Computed values

We ran r2SCAN+rVV10 with HSE06 band edges on a film of rhodium(100) on gallium antimonide (100) (remark: this method failed a lab check: a barrier's change between two metals on one substrate) and found that its barrier height Φ<sub>Bn</sub> is 0.702 eV and its barrier height Φ<sub>Bp</sub> is -0.0881 eV.

We ran r2SCAN+rVV10 with HSE06 band edges on ML MoSSe (S side down) in contact with gallium(010) (remark: this method failed a lab check: a barrier's change between two contacts, against spectra) and found that its barrier height Φ<sub>Bn</sub> is 0.416 eV and its barrier height Φ<sub>Bp</sub> is 1.53 eV.